Computed values

formula, space group, system, theory, remark, result
hydroxylated (-111) face of monoclinic-phase HfO2 bearing 2.3 terminal and 2.3 bridging OH groups per square nanometer, -, "surface Hf atom (bonded to 5 O, and to O of the adsorbate; 1.5 Å below the adsorbate-free surface's top heavy atom) beside intact adsorbed MeCHO, adsorption density 0.76 nm⁻²", PBEsol ΔSCF on r2SCAN+rVV10 geometries, "its lab check passed, but had no case like this; a bond of the surface opens; less sure for a transition metal in a compound", core-level Hf 4f7/2 binding-energy shift (relative to the substrate's own line) -0.11 eV
the gas-phase dissociation SiCl2BrI → SiClBrI + Cl, -, -, r2SCAN-D4//ωB97X-D3(BJ), not checked against measurements, bond dissociation energy at 0 K 4.34 eV
"Si(111), with one H on each top Si atom", -, "reaction Si-H* + InMe3 → Si-InMe2* + CH4 (ligand exchange on a hydrogen-ended surface), 1.15 nm² cell", HSE06-D3(BJ)//r2SCAN+rVV10 with a CCSD(T) cluster correction, not checked against measurements, "activation barrier (from the adsorbed state) 1.38 eV; transition-state energy (relative to the separated reactants) 0.86 eV; reverse barrier (from the adsorbed products) 2.32 eV; overall barrier (largest rise from any state to a later one, desorption included) 1.38 eV"
FeB-type TiSi, Pnma, "r2SCAN structure, axes b < c < a", r2SCAN meta-GGA, -, mean Fermi velocity 3.92 ×10⁵ m/s
IrAl, Pm-3m, "interstitial N, under 1 bar of N2, if no compound forms", r2SCAN meta-GGA, "not checked against measurements; the real crystal is probably full of vacancies, unlike this ideal one", log10 of the solubility in N atoms per host atom (100 °C) -49.1; log10 of the solubility in N atoms per host atom (400 °C) -28.9; log10 of the solubility in N atoms per host atom (800 °C) -19.4
"Ti–Mo pair (neutral atoms, isolated)", -, "sign convention: + for a positive Mo end, state: lowest found", scalar-relativistic r2SCAN, -, dipole moment (2 Å apart) -0.60 D
amorphous InGaZnO4, -, "O atom (bonded to 1 In, 2 Ga and 1 Zn; 3.43 Å from the defect) at interstitial H (charge +1; as a hydroxyl; nearest metals Ga at 2.4 Å, Zn at 2.4 Å, Zn at 2.5 Å, Zn at 2.8 Å and Ga at 2.9 Å)", HSE06 on r2SCAN geometries, such values missed their lab check; a learned potential made the glass, quadrupole coupling C_Q of ¹⁷O -2.63 MHz
an O vacancy near the interface of Hf0.5Zr0.5O2/SiO2 on Si(001), -, "0.1 Å into the amorphous Hf0.5Zr0.5O2 from interface 2, the first interface of SiO2 with Hf0.5Zr0.5O2, total charge +1, reaction: H in the O vacancy → the vacancy + H on a nearby anion", HSE06 + transition-state theory with a kT/h prefactor, one path at one site in one model; not checked against measurements, log10 of the zero-point-corrected forward rate per second (at 125 °C) -9.5; log10 of the zero-point-corrected forward rate per second (at 400 °C) -0.1
Al(CH3)I2* → Al(CH3)I* + I* step on the Al-terminated γ-TiAl(110) slab, -, -, rev-vdW-DF2, this method missed its lab check, activation barrier from the adsorbed reactant 0.01 eV; energy of the transition state relative to the gas-phase reactant -1.89 eV
β-Si3N4(0001) with 6.0 OH and 6.0 NH per nm², -, "MoCl5 adsorbed on a full inhibitor layer of (dimethylamino)trimethylsilane (bound by SiMe3(NMe2) + H* → SiC3H9* + C2H7N; 2.0 per nm²), 1.50 nm² cell, gas at 10 Pa", transition-state theory on optB88-vdW//r2SCAN+rVV10, not checked against measurements; the slab has a lower form; with estimated vibrations, "log10 of the equilibrium fractional coverage by the intact molecule, ignoring reactions (400 °C) -9.1"
bare Mo(110) slab, -, "H2 adsorbed on a full inhibitor layer of acetic acid (bound by AcOH → C2H3O* + O* + ½ H2; 3.9 per nm²), 1.54 nm² periodic slab, gas held at 10 Pa", transition-state theory on optB88-vdW//r2SCAN+rVV10, r2SCAN+rVV10 missed its lab check on layers' densities and losses, "log10 of the equilibrium fractional coverage by the intact molecule, ignoring reactions (250 °C) -7.2"
H-covered 4H-SiC(000-1) with bilayer steps, -, "reaction H* → H(g) (desorption of a radical) at a surface Si atom at a step's edge, 2.62 nm² cell", ωB97M-V//r2SCAN+rVV10, not checked against measurements, desorption energy 4.17 eV
gaseous GaMe(NiPr2), -, name: (diisopropylamido)(methyl)gallium, ωB97M-V//ωB97X-D3(BJ), -, change in the cation's energy on relaxing from the neutral's geometry -1.58 eV; change in the anion's energy on relaxing from the neutral's geometry -0.46 eV
bare Pt(111) slab, -, "tricarbonyl(2,3-dimethylbutadiene)ruthenium adsorbed, 1.07 nm² periodic slab, gas held at 10 Pa", transition-state theory on optB88-vdW//r2SCAN+rVV10, not checked against measurements; its electronic state is in doubt; the adsorbed molecule has a nearly broken bond, "log10 of the equilibrium fractional coverage by the intact molecule, ignoring reactions (250 °C) 0.0"
polar orthorhombic (Pca21) Hf0.5Zr0.5O2 with La on 6.25% of the cation sites and compensating vacancies on 1.56% of the O sites, -, "epitaxially strained to the (001) plane of the polar phase at -1% biaxial strain, in its own lowest-energy orientation, single Hf15Zr15La2O63 SQS", HSE06 on r2SCAN+rVV10 geometries, not checked against measurements, energy relative to the polar Pca21 film 0.0 meV per formula unit
monoclinic (P21/c) HfO2 with Al on 12.5% of cation sites and F on 6.25% of anion sites, -, "fully relaxed, single Hf28Al4O60F4 SQS", HSE06 hybrid DFT, not checked against measurements, calculated band gap (counting any defect levels) 5.92 eV
W(110) (clean surface), -, "C atom (bonded to H and 2 C, and to 2 W of the surface; C-C 1.49 to 1.50 Å, C-surface W 2.23 to 2.48 Å; one of 2 alike) of intact adsorbed RuCp2, adsorption density 0.88 nm⁻²", r2SCAN ΔSCF on r2SCAN+rVV10 geometries, "not checked against measurements; partly dissociated, with a bond stretched by over 18%", "core-level C 1s binding-energy shift (relative to C bonded to H, 2 C and Ru in gaseous RuCp2, after adding the adsorbate-free surface's work function) -0.91 eV; initial-state part of the C 1s shift (relative to C bonded to H, 2 C and Ru in gaseous RuCp2, after adding the adsorbate-free surface's work function) 1.71 eV; final-state (screening) part of the C 1s shift (relative to C bonded to H, 2 C and Ru in gaseous RuCp2, after adding the adsorbate-free surface's work function) -2.62 eV"
gaseous SiF3(NHtBu)⁻, -, "doublet, anion of: (tert-butylamino)trifluorosilane", ωB97X-D3(BJ), the ion is at best metastable, highest Hirshfeld spin population on one F atom 0.10; Hirshfeld spin population on the tert-butylamido ligand 0.06
"K–Tl pair (neutral atoms, isolated)", -, lowest unrestricted SCF solution located, scalar-relativistic r2SCAN, -, expectation value of S² (1.3 Å apart) 2.01; expectation value of S² (1.4 Å apart) 2.01; expectation value of S² (1.5 Å apart) 2.01; expectation value of S² (1.6 Å apart) 2.01; expectation value of S² (1.8 Å apart) 2.01; expectation value of S² (2 Å apart) 2.01
the gas-phase dissociative ionization e⁻ + Te(iPr)Cl → TeCl⁺ + iPr + 2 e⁻, -, -, ωB97M-V//ωB97X-D3(BJ), not checked against measurements, thermochemical threshold energy at 0 K 10.96 eV
amorphous In-Ga-Zn oxide (In:Ga:Zn = 1:3:6), -, O atom (of those within 4 Å) whose 1s level changes most at an O vacancy (charge +2), LAK with a full core hole on r2SCAN geometries, such values missed their lab check; a learned potential made the glass; some sites aren't minima in HSE06; some sites include a lasting rearrangement of the glass, "onset of the O K-edge absorption (where the cross-section reaches 0.25 Mb, with 1 eV broadening, calibrated to ZnO's measured peak, mean over the 4 sites where it's bonded to 1 In, 1 Ga and 2 Zn) 532.07 eV; centroid of the O K-edge absorption (over 528 to 548 eV, with 1 eV broadening, calibrated to ZnO's measured peak, mean over 17 sites) 538.52 eV; centroid of the O K-edge absorption (over 528 to 548 eV, with 1 eV broadening, calibrated to ZnO's measured peak, lowest of 17 sites) 538.09 eV; centroid of the O K-edge absorption (over 528 to 548 eV, with 1 eV broadening, calibrated to ZnO's measured peak, highest of 17 sites) 538.97 eV; scatter (1σ) of the centroid of the O K-edge absorption (over 17 sites) 0.24 eV; centroid of the O K-edge absorption (over 528 to 548 eV, with 1 eV broadening, calibrated to ZnO's measured peak, mean over the 3 sites where it's bonded to 2 Ga and 1 Zn) 538.60 eV"
low quartz (SiO2), -, "Vac(Si), total spin moment of 0 μB in the -2 charge state and 1 μB in the -3 charge state", DD-r2SCAN, a lower electronic state was found; an unsure charge correction; such values missed their lab check, vertical photoionization energy (electron release from charge -3) 8.51 eV; vertical emission energy if radiative (hole capture at charge -3) 2.07 eV
pristine (0001) face of the α polymorph of Al2O3, -, "ordered monolayer of the alcohol C12H26O (R-OH → RO* + H*, R = dodecyl, H* on a surface anion), 1-molecule cell, 5.11 molecules/nm²", BEEF-vdW on rev-vdW-DF2 geometries, not checked against measurements, "reaction energy per molecule (from the uncoated surface and the gas, negative if favourable) -2.13 eV"
ferroelectric o-phase (Pca21) Hf0.5Zr0.5O2 (001) layer between two grounded Ag (111) contacts, -, "8 cation planes in the ordered alloy film, lattice mismatch taken up by straining the fcc silver, sharp-interface monodomain model, polarization relative to the cubic fluorite parent", r2SCAN+rVV10, not checked against measurements, lower principal strain of the electrode to fit the film (positive if tensile) 4.6 %; higher principal strain of the electrode to fit the film (positive if tensile) 4.9 %
"clean, fully strained Ge0.875Sn0.125(001)-2×1, lattice-matched in plane to Ge (strain −1.9%)", -, "reaction BH3(g) → BH2* + H* (dissociative adsorption) at the two atoms of one dimer (bare Ge and bare Ge), cell cross-section 2.56 nm² parallel to the surface", transition-state theory on rev-vdW-DF2//r2SCAN+rVV10, r2SCAN+rVV10 missed its lab check on barriers; one random arrangement of the alloy, "log10 of the rate constant of crossing the barrier in s⁻¹ (from the adsorbed state, 300 °C) 11.5; log10 of the rate constant of crossing the barrier in s⁻¹ (from the adsorbed state, 400 °C) 11.8; log10 of the rate constant of crossing the barrier in s⁻¹ (from the adsorbed state, 500 °C) 11.9"
the gas-phase dissociative electron attachment e⁻ + Rh(NH2)(chd) → Rh(chd) + NH2⁻, -, "chd: 1,3-cyclohexadiene", ωB97M-V//ωB97X-D3(BJ), not checked against measurements, thermochemical threshold energy at 0 K 2.73 eV
gaseous Co(OAc)2, -, name: bis(acetato)cobalt, r2SCAN-D4//ωB97X-D3(BJ), not checked against measurements, vertical ionization energy 8.83 eV; adiabatic ionization energy 7.96 eV; vertical electron affinity 0.46 eV; adiabatic electron affinity (the anion is rearranged) 1.14 eV; anion vertical detachment energy (the anion is rearranged) 2.40 eV
substitutional F at the Co site 2.1 Å below the Al/Co-terminated CoAl(110) surface, -, optimized geometry has F off its nominal site, RPBE on rescaled rev-vdW-DF2 geometries, "the same calculation in rev-vdW-DF2 missed its lab check on pure metals; metastable, as the impurity lies over 1 eV lower away from the site", "substitution energy (F taken from gaseous HF minus ½ H2, Co returned to ferromagnetic solid Co) 2.27 eV; segregation energy (from the like site 4.1 Å deep, negative if this site is favored) -0.51 eV"
AlN, -, "S(N)-Vac(Al) pair, in the q = -2 charge state", r2SCAN meta-GGA, -, Bader charge of N (mean over 2 atoms 2.5 Å from the defect's centre) -2.31 e; Bader charge of Al (mean over 2 atoms 2.6 Å from the defect's centre) 2.37 e; Bader charge of Al (one atom 2.7 Å from the defect's centre) 2.37 e; Bader charge of N (one atom 2.7 Å from the defect's centre) -2.35 e; Bader charge of Al (one atom 2.9 Å from the defect's centre) 2.40 e; Bader charge of N (one atom 3.0 Å from the defect's centre) -2.40 e
HBr adsorbed on the bare (0001) facet of Co, -, "coverage 1.19 per nm², reacted: split into Br (on Co) and H (on Co), 1 Br-H bond opened", vdW-DF2, the same calculation in r2SCAN+rVV10 missed its lab check; other products may be lower, reactive adsorption energy from the gas (negative if exothermic) -1.70 eV
reaction Ir(CH2CHCHCH2)Cp(g) + 2 HCHO(g) → Ir(s) + 9/2 C2H2(g) + 2 CO(g) + 3 H2(g), -, -, rev-vdW-DF2, "this method missed its lab check, putting depositions too far uphill", electronic reaction energy 9.69 eV; reaction free energy with each gas at 1 bar (200 °C) 4.11 eV; reaction free energy with each gas at 1 bar (300 °C) 3.13 eV; reaction free energy with each gas at 1 bar (400 °C) 2.15 eV
CH2CHC(O)CHCHC* + O* → CH2CHC(O)CHCC* + OH* on Rh(211), -, -, harmonic transition-state theory on RPBE//rev-vdW-DF2, -, "log10 of the forward rate constant in s⁻¹ (200 °C, per site at unit coverages) -0.6; log10 of the forward rate constant in s⁻¹ (300 °C, per site at unit coverages) 1.8; log10 of the forward rate constant in s⁻¹ (400 °C, per site at unit coverages) 3.5; log10 of the backward rate constant in s⁻¹ (300 °C, per site at unit coverages) 1.0"